formula & case & functional & remark & harmonic wavenumber [cm-1] \\
\hline
otherwise H-covered Si(001)-2×1 & band of the wag of SiH2 bonded to two Si (mixed with the bend of SiH bonded to Cl and two Si; one mode per cell) at the reacting site before the step Cl* + H* → HCl(g) (with one atom from each of two neighbouring top atoms that aren't dimerised (SiH-Cl and SiH-H); each site atom also has an outer H), 2.4 nm² cell & rev-vdW-DF2 & - & 629 \\
α-cristobalite SiO2(101) with 4.9 single silanols per nm² & band of the umbrella of SiH3 bonded to O (mixed with the O-Si stretch of SiH3 bonded to O; the lower in wavenumber of 2 such; one mode per cell) at the reacting site after the step Hf-O-H* + SiH3(NiPr2) → Hf-O-SiH3* + HNiPr2 (earlier: HfCl4 binds at O-H and loses Cl as HCl, then H2O replaces the grafted group's Cl with OH, releasing HCl (three times)), 1.6 nm² cell & GGA-PBEsol & such values missed their lab check in r2SCAN+rVV10; the product may have lower forms & 925 \\